Crystal & Space group & Case & Theory & Remark & Result \\
\hline
YTaIr₂Sb₂ & Pmn2₁ & (100) facet, thickness t = 11.2 Å & SCAN+rVV10 & - & work function 4.15 eV \\
ScAgTe₂ & R3m & (112̄0) facet, thickness t = 8.4 Å & r2SCAN+rVV10+SOC & doubtful: it includes the strain energy of another functional's geometry & E_surf 0.50 J/m^2 \\
RhNiAl₂ & P4/mmm & germanium at the aluminum position (site 1 of 2), sublattice concentration 1/12 & HSE06 & doubtful: it includes the strain energy of another functional's geometry & substitution energy 1.51 eV \\
Ta3Mo & - & (001) film, about 11 Å thick ({332} on the underlying cubic axes), with Nb for the outermost Ta & LDA & - & work function 4.13 eV \\
Sn4GeTe5 & I4 & - & r2SCAN & - & mean atomic volume 31.7 Å³ per atom \\
TaVO5 & P4/n & W substituting for Ta, 1 in 4 & HLE17 & - & computed largest eigenvalue gap in the neighborhood of the Fermi level 1.367 eV; computed HOMO-LUMO gap 0.000 eV \\
NbNiSi₂ & P4/nmm & (100) facet, thickness t = 3.5 Å & PBEsol & doubtful & density of electronic states g(E) within roughly 0.2 eV on either side of the Fermi level 0.614 states/eV per atom \\
Cu₂GeTe₃ & Imm2 & (010) facet, thickness t = 18.8 Å & PBEsol & - & E_surf 0.37 J/m^2 \\
Sc₄ZnS₂ & Cmcm & - & PBEsol & doubtful: it relaxed to a cell whose proportions differ from the given one's by over 8% & density of electronic states g(E) within roughly 0.4 eV on either side of the Fermi level 0.665 states/eV per atom \\
Ca₃PtNi₈ & R3̄m & strontium at the calcium position (20-fold site), sublattice concentration 1/9 & PBEsol & doubtful: it relaxed to a cell whose proportions differ from the given one's by over 8% & substitution energy 0.53 eV \\
Na₂CdBr₂Cl₂ & Cmmm & - & PET-OMAD-S (machine-learned potential) & - & G_VRH 8.31 GPa; modulus of elasticity (Hill average) 21.44 GPa; highest Gamma-point phonon wavenumber of the calculated cell 198.4 cm-1; energy of mixing ΔE_mix (reference states: Na₂CdBr₄ and Na₂CdCl₄, both in space group Cmmm) -8.244 meV/atom; Poisson's ratio ν_H in the Hill approximation 0.290; polycrystalline longitudinal sound velocity 2.839 km/s \\
CoTeI & Pmmn & ultrathin sheet, 1L nanosheet & r2SCAN & - & density of electronic states g(E) within roughly 0.2 eV on either side of the Fermi level 0.307 states/eV per atom \\
VGa₂O₄ & Imma & neutral oxygen interstitial, relative to the pure elements, supercell of 28 atoms & HSE06 & doubtful: it includes the strain energy of another functional's geometry & defect formation enthalpy ΔH_f -0.07 eV \\
CoIr₂Cu₃Al₃ & Fmm2 & - & PBEsol & - & density of electronic states g(E) within roughly 0.4 eV on either side of the Fermi level 0.490 states/eV per atom; energy of mixing ΔE_mix (reference states: CoCuAl and IrCuAl, both in space group I4mm) 5.706 meV/atom \\
CaFe₄Sb₁₂ skutterudite & - & neutral calcium interstitial, supercell of 34 atoms & r2SCAN & doubtful & displacement d_max of the most displaced host atom 0.913 angstrom \\
ordered Sn₀.₃Ge₀.₇ & Imm2 & - & SOGGA & - & density of electronic states g(E) within roughly 0.4 eV on either side of the Fermi level 0.106 states/eV per atom \\
Ba₂CaS₃ & Immm & (100) facet, thickness t = 6.4 Å & PBEsol & - & E_surf 0.85 J/m^2 \\
La₆GaSb₂ & P6̄2m & - & PBEsol & without LO-TO splitting & ω_max(Γ) 190 cm-1 \\
Pt5Al & Cmmm & - & r2SCAN+SOC & - & density of electronic states g(E) within roughly 0.2 eV on either side of the Fermi level 0.763 states/eV per atom \\
InAl₂P₂Sb & Cm & - & PET-OMat-S (machine-learned potential) & - & G_VRH 34.05 GPa; modulus of elasticity (Hill average) 86.26 GPa; Poisson's ratio ν_H in the Hill approximation 0.267; Vickers hardness H_V from an empirical formula 5.141 GPa \\
CaPS₃ & R3̄ & - & HSE06+D3 & - & lattice constant a 6.504 angstrom; lattice parameter c 19.90 angstrom; density ρ 2.286 g cm⁻³; mean nearest-neighbour (NN) spacing 2.184 angstrom; mean layer spacing 6.632 angstrom \\
Nb4VRu & P4/mmm & Pt substituting for Ru, 1 in 4 & PBEsol & - & substitution energy -0.14 eV \\
ordered Zr₀.₈Ti₀.₂Zn & P4/mmm & - & PBEsol & without LO-TO splitting & ω_max(Γ) 233 cm-1 \\
Pb₇S₅SeTe & Imm2 & neutral missing lead atom (site 2 of 7), relative to the pure elements, supercell of 28 atoms & SevenNet-l3i5 (machine-learned potential) & - & defect formation enthalpy ΔH_f 1.31 eV \\
Mn2Pt6Ni & Fmmm & (001) surface, 5.8 Å film & r2SCAN & not the ground state & computed band gap E_g 0.00 eV \\
Mg₃Pb₄S₃Se₄ & Cm & antimony at the selenium position (site 4 of 4), sublattice concentration 1/12 & AM05 & doubtful & net spin magnetization integrated over the cell 0.000 μ_B; largest local magnetic moment (spin contribution) 0.000 μ_B \\
YAuAgIn & - & (110)-oriented slab, about 10 Å thick, with cadmium in place of the outermost silver & HSE06 & - & computed band gap E_g 0.00 eV \\
face-centered cubic Pt & - & substitutional molybdenum, sublattice concentration 1/27 & PBEsol & doubtful & substitution energy -1.68 eV \\
TaWMo₄RuIr & Pmm2 & - & HSE06 & - & E_f -0.07 eV/atom \\
Fe₅Co₃B₈ & Pmm2 & manganese at the iron position (site 2 of 5), Mn doping level: 20% & HSE06 & - & density of electronic states g(E) within roughly 0.4 eV on either side of the Fermi level 0.232 states/eV per atom; spin polarization near the Fermi level -11.65 %; net spin magnetization integrated over the cell 12.69 μ_B; largest local magnetic moment (spin contribution) 2.880 μ_B \\
Nb₇Ru₆B₈ & P6/m & gallium at the boron position (6-fold site), sublattice concentration 1/16 & HSE06 & - & substitution energy 1.75 eV \\
SrPtPoO₆ & P312 & (112̄0) facet, thickness t = 10.8 Å & PBEsol & doubtful: the cell isn't fully relaxed & valence band maximum below the vacuum level 5.79 eV \\